DFT results

transition state for diffusion of N into the stepped Ru(10-15) surface, adsorbed N at 4.9 nm⁻² (5/cell), least-bound atom only, rest left on the surface, connecting its best site in the top 2.15 Å with its best site 2.15–4.3 Å into the slab by rev-vdW-DF2 → vibrational frequency of N in the fixed host (lower of two modes across the path) 679 cm⁻¹, vibrational frequency of N in the fixed host (higher of two modes across the path) 805 cm⁻¹